Calculated properties

r2SCAN+rVV10 predicts that B2MoO9Pr2 (P-1) has a shear modulus of 38 GPa and a Young's modulus of 101 GPa.
r2SCAN gives Cu2BeSnTe4 (I-42m) a shear modulus of 27 GPa and a Young's modulus of 69 GPa.